Simulation summary

With r2SCAN+D3(BJ), we obtain for C₁₈H₁₄O₂Se₂ in #2 (constrained to the C₁₈H₁₄O₂S₂ lattice) a theoretical energy band gap of 0.73 eV.
Calculations on stannite Ag2ZnSiSe4 in I-42m with HSE06 yield a theoretical energy band gap of 1.43 eV.
Calculations on SnAlNb₆ in #200 with HSE06 yield a theoretical energy band gap of 0.00 eV.
With Hartree-Fock, we obtain for ordered RbKAgAs₀.₅P₀.₅ in #1 (P1-type order, 67% pairs of dissimilar atoms) a theoretical energy band gap of 7.01 eV.
Calculations on Bi₂CoBa in #63 (↑↓↑↓ spin stacking of (100) planes) with r²SCAN yield a theoretical energy band gap of 0.00 eV.
With B3PW91, we obtain for CaTlSbCl₆ in #149 a theoretical energy band gap of 4.39 eV.
With GW (G0W0@r2SCAN), we obtain for NaNCO in Cmcm (on the lattice of AgNCO) a theoretical energy band gap of 8.37 eV.
Calculations on UNi2P2O10 in P-1 with HISS yield a theoretical energy band gap of 4.87 eV.